Sc3IrIn3Sn2 intermetallic in #189 / DFT-r2SCAN / colour CIELAB (L*): 75 / colour CIELAB (a*): 0.00 / colour CIELAB (b*): -6 / colour CIELAB (C*): 6
ScMg2Zn9 in R-3m / DFT-r2SCAN / colour CIELAB (L*): 84 / colour CIELAB (a*): -1 / colour CIELAB (b*): -1 / colour CIELAB (C*): 2
Ta3Mn in P4/mmm / DFT-r2SCAN / colour CIELAB (L*): 79 / colour CIELAB (a*): 1 / colour CIELAB (b*): 1 / colour CIELAB (C*): 1
MgPt3 intermetallic in #139 / DFT-r2SCAN / colour CIELAB (L*): 85 / colour CIELAB (a*): -2 / colour CIELAB (b*): 2 / colour CIELAB (C*): 3
Li2PtH2 (lithium platinum hydride) in #71 / DFT-r2SCAN / colour CIELAB (L*): 83 / colour CIELAB (a*): -2 / colour CIELAB (b*): 5 / colour CIELAB (C*): 5
BiOTeSe2 in #129 / DFT-r2SCAN / colour CIELAB (L*): 76 / colour CIELAB (a*): 1 / colour CIELAB (b*): 3 / colour CIELAB (C*): 3
Sc3ZrC2Sb2 in #156 / DFT-r2SCAN / colour CIELAB (L*): 76 / colour CIELAB (a*): 3 / colour CIELAB (b*): 3 / colour CIELAB (C*): 4
Ni2AsTe2 in P63/mmc / r²SCAN+rVV10 / colour CIELAB (L*): 82 / colour CIELAB (a*): -5 / colour CIELAB (b*): 7 / colour CIELAB (C*): 8
ScCu4Ga2 in R-3m / DFT-r2SCAN / colour CIELAB (L*): 82 / colour CIELAB (a*): 5 / colour CIELAB (b*): 15 / colour CIELAB (C*): 16
LaRuAl4 intermetallic in #51 / DFT-r2SCAN / colour CIELAB (L*): 77 / colour CIELAB (a*): 1 / colour CIELAB (b*): 1 / colour CIELAB (C*): 1
SrPt2Al2 intermetallic in #129 / DFT-r2SCAN / colour CIELAB (L*): 85 / colour CIELAB (a*): -2 / colour CIELAB (b*): 8 / colour CIELAB (C*): 8
Pd4ZnIn3 intermetallic in #123 / DFT-r2SCAN / colour CIELAB (L*): 73 / colour CIELAB (a*): 17 / colour CIELAB (b*): 8 / colour CIELAB (C*): 18
ScRu4ZnGa2 intermetallic in #123 / DFT-r2SCAN / colour CIELAB (L*): 70 / colour CIELAB (a*): 6 / colour CIELAB (b*): -7 / colour CIELAB (C*): 9
ZrTiTe (zirconium titanium telluride) in #62 / DFT-r2SCAN / colour CIELAB (L*): 78 / colour CIELAB (a*): 0.00 / colour CIELAB (b*): 1 / colour CIELAB (C*): 1
Ba4IrGa3 intermetallic in #25 / DFT-r2SCAN / colour CIELAB (L*): 75 / colour CIELAB (a*): -1 / colour CIELAB (b*): 2 / colour CIELAB (C*): 2
Sr2HgBiP (strontium mercury bismuth phosphide) in #11 / r²SCAN+rVV10 / colour CIELAB (L*): 71 / colour CIELAB (a*): 0.00 / colour CIELAB (b*): 3 / colour CIELAB (C*): 3
Y2AgSe in R-3m / r²SCAN+rVV10 / colour CIELAB (L*): 64 / colour CIELAB (a*): -4 / colour CIELAB (b*): -2 / colour CIELAB (C*): 5
Au2SnTe3 in P-3m1 / r²SCAN+rVV10 / colour CIELAB (L*): 88 / colour CIELAB (a*): 2 / colour CIELAB (b*): 2 / colour CIELAB (C*): 3
Mg3Zn2Ga intermetallic in #123 / DFT-r2SCAN / colour CIELAB (L*): 90 / colour CIELAB (a*): 9 / colour CIELAB (b*): 1 / colour CIELAB (C*): 9
LaYScMg intermetallic in #216 / DFT-r2SCAN / colour CIELAB (L*): 80 / colour CIELAB (a*): 4 / colour CIELAB (b*): -1 / colour CIELAB (C*): 4
Pt5Ag intermetallic in #123 / DFT-r2SCAN / colour CIELAB (L*): 88 / colour CIELAB (a*): 0.00 / colour CIELAB (b*): 4 / colour CIELAB (C*): 4
Ir2In2Ga intermetallic in #71 / DFT-r2SCAN / colour CIELAB (L*): 70 / colour CIELAB (a*): 6 / colour CIELAB (b*): 7 / colour CIELAB (C*): 9
Ca2Ir2GeSi in P4mm / DFT-r2SCAN / colour CIELAB (L*): 74 / colour CIELAB (a*): 0.00 / colour CIELAB (b*): 9 / colour CIELAB (C*): 9
NaAg2Cd4 intermetallic in #139 / DFT-r2SCAN / colour CIELAB (L*): 90 / colour CIELAB (a*): 2 / colour CIELAB (b*): 0.00 / colour CIELAB (C*): 2
CaPd5 intermetallic in #191 / DFT-r2SCAN / colour CIELAB (L*): 83 / colour CIELAB (a*): 0.00 / colour CIELAB (b*): 5 / colour CIELAB (C*): 5
LaPdPt2Ga2 intermetallic in #65 / DFT-r2SCAN / colour CIELAB (L*): 80 / colour CIELAB (a*): -4 / colour CIELAB (b*): 12 / colour CIELAB (C*): 13
CaAu6Si2 (calcium gold silicide) in #123 / DFT-r2SCAN / colour CIELAB (L*): 81 / colour CIELAB (a*): 2 / colour CIELAB (b*): 6 / colour CIELAB (C*): 7
Tl2GeAs2Te6 in #147 / r²SCAN+rVV10 / colour CIELAB (L*): 71 / colour CIELAB (a*): 2 / colour CIELAB (b*): -5 / colour CIELAB (C*): 5
Mg4PtSn3 intermetallic in #123 / DFT-r2SCAN / colour CIELAB (L*): 91 / colour CIELAB (a*): 0.00 / colour CIELAB (b*): 6 / colour CIELAB (C*): 6
FeCuAl2 in P4/mmm / DFT-r2SCAN / colour CIELAB (L*): 75 / colour CIELAB (a*): 8 / colour CIELAB (b*): 1 / colour CIELAB (C*): 8
Pd8CuSi2 (palladium copper silicide) in #12 / DFT-r2SCAN / colour CIELAB (L*): 80 / colour CIELAB (a*): 1 / colour CIELAB (b*): 4 / colour CIELAB (C*): 4
MgPt6Sb in Fm-3m / DFT-r2SCAN / colour CIELAB (L*): 81 / colour CIELAB (a*): -4 / colour CIELAB (b*): -1 / colour CIELAB (C*): 4